Formula & Theory & Remark & Result \\
\hline
amorphous ZnInMgOx (Zn:In:Mg = 79:13:8) & r2SCAN+rVV10 & a learned potential made the glass; this method failed its lab check; its conductivities tend to be low & vibrational thermal conductivity at 600 K in the Allen–Feldman model 0.878 W/m-K \\
amorphous Si66Ta34 oxide & a learned potential & - & mass density (ρ) 3.837 g/cc; number density (ρ_N) 63.795 atoms/nm³; ⟨CN_cation⟩ 4.405 \\